Simulation summary

We ran HSE06 on r2SCAN geometries on a Ga atom (bonded to 5 O; 2.62 Å from the defect) at interstitial H (charge +1; as a hydroxyl; nearest metals Ga at 2.4 Å, Ga at 2.5 Å, In at 2.5 Å, Ga at 2.6 Å and In at 2.8 Å) in non-crystalline In-Ga oxide of metal composition In:Ga = 1:2 (remark: such values missed their lab check; a learned potential made the glass) and found that its C_Q(⁷¹Ga) is -8.7 MHz.

When the reaction 3 AlH3(N(CH3)3)(g) + IrF6(g) → Ir(s) + 3 AlHF2(g) + 3 N(CH3)3(g) + 3 H2(g) is calculated with CCSD(T) with measured sublimation enthalpies, the ΔH_rxn(298 K) is -14.52 eV.